formula	symmetry	method	mass that the first step takes up as H2 [%]
Ni5Sc4Ti	No. 123	DFT-r2SCAN	0.69